Calculated properties

| Crystal | Case | Theory | Remark | Result |
|---|---|---|---|---|
| amorphous HfO2 with 6.7 F per nm² | C atom (bonded to 3 H and Si; one of 6 alike) of intact adsorbed SiMe3(NHSiMe3), coverage 0.84 per nm² | r²SCAN+rVV10 | one small patch, and a learned potential made the glass; the surface is metastable, as it has a lower form | bonded C–H distance 1.09 angstrom; bonded C–Si distance 1.88 angstrom; vertical position with respect to the top non-H surface atom prior to adsorption 2.6 angstrom |
| clean (0001) surface of ruthenium | C atom (bonded to 2 H, O and C; one of 4 alike) of intact adsorbed Hf(OEt)4, surface coverage 0.63 nm⁻² | r²SCAN+rVV10 | - | bonded C–H distance 1.10 angstrom; bonded C–O distance 1.42 angstrom; bond length d(C-C) 1.51 angstrom; vertical position with respect to the top non-H surface atom prior to adsorption 3.1 angstrom |